DFT results

crystal & symmetry & functional & result \\
\hline
Al2BiSb & P-4m2 & r2SCAN+rVV10 & density 5.24 g/cm^3; formation energy ΔE$_{cp}$ relative to the most competing phases 17 meV/atom; atomisation energy per atom 3.31 eV/atom \\
WGa & Pbcm & r²SCAN & density 11.98 g/cm^3; formation energy ΔE$_{cp}$ relative to the most competing phases 85 meV/atom; atomisation energy per atom 5.37 eV/atom; density of states at the Fermi energy 0.29 per eV per atom \\
NiBe$_{5}$O$_{4}$ & #115 & r²SCAN & density 3.74 g/cm^3; formation energy ΔE$_{cp}$ relative to the most competing phases 243 meV/atom; atomisation energy per atom 5.73 eV/atom; density of states at the Fermi energy 0.06 per eV per atom \\
SrCoMoN3 & C2/m & r²SCAN & density 5.33 g/cm^3; atomisation energy per atom 4.92 eV/atom \\